With ωB97X-D3(BJ), we obtain for the gas-phase ligand exchange Pt(CH3)Cl(CO)2 + Al(CH3)3 → Pt(CH3)2(CO)2 + Al(CH3)2Cl a R_Pt–Cl (reacting bond in reactant 1) of 2.30 Å, a Mayer bond index for the Pt-Cl bond that reacts in the first reactant of 0.77, a Hirshfeld partial charge on the Pt atom of the first reactant of 0.30 e, an Al–C bond length (reacting bond, second reactant) of 1.96 Å, a Mayer bond order (MBO) of the reactive Al–C bond in the second reactant of 1.05 and a Hirshfeld partial charge on the Al atom of the second reactant of 0.59 e.
With ωB97X-D3(BJ), we obtain for the exchange reaction PtCl2(CO)2(g) + Al(C2H5)3(g) → Pt(C2H5)Cl(CO)2(g) + Al(C2H5)2Cl(g) a R_Pt–Cl (reacting bond in reactant 1) of 2.28 Å, a Mayer bond index for the Pt-Cl bond that reacts in the first reactant of 0.81, a Hirshfeld partial charge on the Pt atom of the first reactant of 0.33 e, an Al–C bond length (reacting bond, second reactant) of 1.96 Å, a Mayer bond order (MBO) of the reactive Al–C bond in the second reactant of 1.03 and a Hirshfeld partial charge on the Al atom of the second reactant of 0.57 e.